compound; case; method; remark; total-energy change per area, ΔE_tot/A [meV/Å²]
bilayer heterojunction with a ZrS2 top layer and a polar CuGaP2Se6 bottom layer; √3×√3-on-1×1 stacking rotated by 30°, strain put on the polar layer, its polarization switched from pointing away from ZrS2 to pointing toward it; rev-vdW-DF2; "not checked against measurements; sensitive to the choice of valence shells"; -0.75